First-principles data

We ran DFT-HSE06 on Ag3SbSe4 (Pmn21) and found that its calculated smallest direct band-gap energy E_g,dir is 0.87 eV and its calculated energy gap including spin-orbit interaction is 0.84 eV.
When double perovskite CuSr2TeO6 is calculated with DFT-r2SCAN, the volumetric mass density is 6.11 g cm⁻³, the formation energy with respect to competing phases is -3 meV atom⁻¹ and the cohesive energy is 4.71 eV per atom.
We ran DFT-r2SCAN on Sc4PtCd (F-43m) and found that its maximum local magnetic moment is 0.23 μB, its J_s is 0.12 T, its Fermi-level spin polarization magnitude is 1 % and its energy of the lowest non-ferromagnetic order relative to the ferromagnetic state is 5 meV per magnetic atom.
When InO (#139) is calculated with DFT-HSE06, the volume is 18.2 Å3/atom.